crystal  case  method  remark  result
the gas-phase ligand exchange Cu(iPr-amd) + AlI3 → CuI + Al(iPr-amd)I2  iPr-amd: N,N'-diisopropylacetamidinate  ωB97X-D3(BJ)  -  reaction entropy ΔSr (298 K, 1 bar) -24.2 J/(mol K); zero-point vibrational energy contribution to the heat of reaction 5.0 kJ mol⁻¹
HCl-mediated Ga–N bond scission in the GaN model cluster GaF2(H2O)-NHGa(OH)2(H2O) in water  with 3 extra waters treated explicitly, 1 mol L⁻¹ preassembled etchant, metal first coordinates the incoming group  ωB97M-V/C-PCM//B3LYP-D4  this method missed its lab check; the change with temperature is unreliable; the metal has fewer neighbors than in many solids, so may react far more easily than its film; the metal may hold too few waters; ωB97M-V's barriers on metals are below measured ones; forms with a further bridge, which can be much lower, were left out  log10 of the reaction rate per bond in 1/s from the Eyring equation at 80 °C with the preassociated etchant complex at 1 M 4.3
4H-silicon carbide  Ti-Mg pair (Ti_{Si}–Mg_{Si}), 4H polytype, charge -2, on the Si site with 4 C at 1.88 to 1.89 Å, atom: Mg with 4 C at 2.08 to 2.09 Å, part of the defect  r2SCAN ΔSCF  such values missed their lab check, which had only other elements; the frozen core may make Mg's shifts 10 to 20% too large  Mg 2p core-level binding energy shift relative to substitutional Mg on the Si site in charge state -2 0.14 eV; initial-state Mg 2p binding-energy shift with respect to the Mg_Si defect with charge -2 0.17 eV; final-state screening term in ΔEB(Mg 2p) relative to Mg_Si(q = -2) -0.03 eV
CF2O adsorbed on Ir(100)  -  RPBE//rev-vdW-DF2  the same calculation in rev-vdW-DF2 missed its lab check  adsorption energy ΔE_ads (exothermic negative) 0.13 eV; E_f (vs. H2O(g), CH4(g), HF(g), H2(g)) 3.12 eV
cleavage of the Sn-O bond of a Sn(OH)3-OGa(OH)2(H2O) model cluster (oxide of In, Ga, Zn or Sn, e.g. IGZO, ITO) by HF in water  with 3 extra explicit water molecules and 1 M etchant, route where the new group first attaches to the metal  r2SCAN-D4/SMD//B3LYP-D4  this method missed its lab check; includes the metal's uptake of water; the metal may hold too few waters; forms with a further bridge, which can be much lower, were left out  Gibbs free energy of association of the separated reactants into the reactant complex at 25 °C -84.1 kJ mol⁻¹; first transition-state free energy with respect to infinitely separated reactants (tin–fluorine bond formation and hydrogen transfer, 25 °C) -49.8 kJ mol⁻¹; Gibbs free energy of TS2 (Sn–O bond cleavage with H transfer) relative to the separated reactants at 25 °C -60.2 kJ mol⁻¹
amorphous In-Ga oxide (In:Ga = 1:2)  Ga atom (bonded to 4 O at 1.77 to 1.87 Å), defect-free, quenched sample 7  DFT (r2SCAN)  such values missed their lab check; a learned potential made the glass; the sign means little, as η is near 1  ⁷¹Ga quadrupole coupling C_Q (eQV_zz/h) -19.4 MHz; ηQ 0.97
zircon-type hafnium silicate  vacancy-Ti pair (Vac_{Hf}–Ti_{Hf}), charge -1, spin 1/2, about C1 symmetry, nucleus: Si with 4 O at 1.63 Å, 3.41 Å from the atom with the most spin  hybrid DFT (HSE06)  this charge is never the stable one; the isotropic part lacks core polarization  weakest principal silicon-29 hyperfine coupling 0.49 MHz; intermediate-magnitude principal value of the ²⁹Si hyperfine tensor 1.61 MHz; largest-magnitude principal value of the ²⁹Si hyperfine tensor 1.70 MHz
extra O atom at an interstitial site near the amorphous Al2O3/amorphous InGa3Zn2O8 interface  1.9 Å into the amorphous InGa3Zn2O8 from interface 1, bonded to 2 Ga + 1 Zn at charge +1, bonded to 1 Ga + 1 In + 1 Zn at charge -2  hybrid DFT (HSE06)  one site in one model; its depth differs with its charge  net spin moment, q = -1 1 Bohr magnetons; nearest-neighbor distance of the O atom, to Ga, charge state -1 1.873 Å; partial charge of the oxygen atom from intrinsic atomic orbitals, charge state -1 -0.71 e; highest Hirshfeld atomic spin density, on O, q = -1 0.46 Bohr magnetons